## Cu(001) bonded to baddeleyite-type ZrO2(−111)
r2SCAN+rVV10 results
vertical distance across the interface: 1.66 Å

## R-3m RbNdO2(10-14) on Pm-3m LaAlO3(110), fit 2
r2SCAN+rVV10 with HSE06 band edges results
remark: 4f levels left out
hole barrier from RbNdO2 into LaAlO3: 0.584 eV
electron barrier from LaAlO3 into RbNdO2: 0.505 eV